Within RPBE, palladium diffusing through bulk copper (remark: the same calculation in r2SCAN missed its lab check) is found to have an Em of the substitutional Pd–Cu vacancy pair of 0.84 eV.